First-principles data

Q: What does DD-PBE0 give for an O vacancy in amorphous InGaZnO4 of low density (4.75 g/cm³) (168-atom sample no. 1) (remark: a learned potential made the glass; not checked against measurements)?
A: The macroscopic migration barrier, highest saddle on the easiest long-range path minus deepest-site energy, q = +2 is 1.55 eV.

Q: What does rev-vdW-DF2//r2SCAN+rVV10 give for the reaction O-Hf(NEtMe)3* + H → O-Hf(NEtMe)2(NMeCHMe)* + H2 (hydrogen abstraction by a radical; following O-H* + Hf(NEtMe)4 → O-Hf(NEtMe)3* + HNEtMe; the grafted Hf is bonded to one O and one OH of the surface) on α-cristobalite SiO2(101) with 4.9 single silanols per nm² (1.63 nm² cell) (remark: not checked against measurements; no saddle was found)?
A: The energetic span δE, max(Ej − Ei) with state j after state i, desorption included is 0.05 eV.